{"formula": "TiSiSb", "sg": "P4/nmm", "case": "(100) surface, 9.0 Å film", "xc": "r2SCAN", "⟨dNN⟩ [Å]": 2.647, "film thickness t from the outermost nuclear positions [Å]": 7.528, "shortest interatomic distance [Å]": 2.471}
{"formula": "Fe₂Ir₄GaAl", "sg": "P4/mmm", "xc": "LDA", "density of states within about 0.4 eV of the Fermi energy [states/eV per atom]": 0.871, "spin polarisation of the electronic states near the Fermi level [%]": -56.88, "maximum site-projected spin moment [Bohr magnetons]": 2.965}
{"formula": "Pt3SeS5", "case": "Sb substituting for Pt (next to 6 S) in a sheet, 1 in 9", "xc": "vdW-DF2", "remark": "doubtful", "ionization potential [eV]": 5.0}
{"formula": "(1 1 0) Zr₅Ru₄Ni surface", "sg": "P4/mmm", "case": "9.1 Å thick", "xc": "LDA", "density of states within about 0.2 eV of the Fermi energy [states/eV per atom]": 0.807}
{"formula": "NbRhAl₂", "case": "film with its surfaces parallel to the (110) planes, thickness ≈ 8 Å, indices referred to the ordered cell, Cu substituted for the outermost Al", "xc": "HSE06", "electron work function [eV]": 4.2}
{"formula": "Ba4NiSbO8", "sg": "P2/m", "case": "Sr substituting for Ba (site 2 of 2), 1 in 8", "xc": "TASK", "total spin moment ms of the cell [Bohr magnetons]": 2.008, "maximum site-projected spin moment [Bohr magnetons]": 1.005}
{"formula": "(0 0 1) La₄Ag₂O surface", "sg": "I4/mmm", "case": "15.1 Å thick", "xc": "r2SCAN", "electron work function [eV]": 2.3}
{"formula": "IrB", "sg": "P-6m2", "case": "(11-20) surface, 10.6 Å film", "xc": "HSE06", "calculated band gap [eV]": 0.0}
{"formula": "ZrNiCuAl", "sg": "F-43m", "case": "(110) surface, 6.5 Å film", "xc": "HSE12s", "electron work function [eV]": 4.0}
{"formula": "BaVAsO6", "sg": "P312", "xc": "r2SCAN", "CBM effective mass [m0]": 1.11}
{"formula": "BaAgF₆", "sg": "C2/m", "xc": "SevenNet-0 (machine-learned potential)", "remark": "doubtful", "formation energy [eV per atom]": -2.0}
{"formula": "GaAl₆P₃As₄", "sg": "C2/m", "case": "Zn at the Al position (Zn_Al) (next to 5 As and 1 P), 1/18 substitution", "xc": "PBEsol", "density of states within about 0.4 eV of the Fermi energy [states/eV per atom]": 0.388}